Calculated properties

Calculations on a loss peak (mostly the antisymmetric deformation of CH3 bonded to N; the lower in wavenumber of 2 such) in the infrared difference spectrum (after less before, reacting groups only, field normal to the surface, 20 cm-1 line width) of the step O-H* + O-Hf(C5H5)(NMe2)2* → (O)2Hf(C5H5)(NMe2)* + HNMe2 (earlier: HfCp(NMe2)3 binds at O-H and loses NMe2 as HNMe2) on amorphous SiO2 slab bearing 4.1 OH per square nanometer of surface (1.5 nm² per periodic cell) with r²SCAN+rVV10 (remark: such values missed their lab check in r2SCAN+rVV10; one small patch, and a learned potential made the glass; the product may have lower forms) yield an ω_harm of 1444 cm-1.